Simulation summary

We ran vdW-DF3-opt2 on neutral interstitial C in Hf<sub>8</sub>Ga<sub>2</sub>C<sub>3</sub>N<sub>3</sub> (space group P-3m1) (48-atom supercell, referenced to the pure elements) (remark: doubtful: it includes the strain energy of another functional's geometry) and found that its formation energy is 1.98 eV. We ran HSE06 on a neutral Mo vacancy in NbWMo<sub>2</sub>Si<sub>8</sub> (space group I4/mmm) (24-atom supercell, referenced to the pure elements) (remark: doubtful: it includes the strain energy of another functional's geometry) and found that its formation energy is 4.76 eV.